## MnCoAlB2 (Amm2)
SevenNet-l3i5 (machine-learned potential) results
enthalpy of formation: -0.49 eV per atom